DFT results

Within vdW-DF-cx, CrLiGe2O6 pyroxene is found to have an isotropic shear modulus of 57.3 GPa, a Young's modulus of a randomly oriented polycrystal of 146 GPa, a ν_iso of 0.277, a stiffness matrix element C11 of 191 GPa, a stiffness matrix element C12 of 86.8 GPa and a stiffness matrix element C13 of 73.9 GPa.
Within DFT-r2SCAN, tetragonal Au2Hf in I4/mmm is found to have an a-axis length of 3.552 Å and a lattice parameter c of 8.719 Å. In the lab, it shows a = 3.527, c = 8.663 Å (MoSi2 type).
trigonal FeBr2 in P-3m1 was studied in optB86b-vdW, where its Fe spin moment equals 3.45 μB. Experimentally, FeBr2 (P-3m1) has an ordered moment of 4.2 μB (for Fe, 4.2 K).
cubic Fe5Tb3O12 in Ia-3d was studied in r²SCAN+D3, where its stiffness matrix element C33 equals 277 GPa, its stiffness matrix element C44 equals 75.3 GPa and its stiffness matrix element C66 equals 75.3 GPa.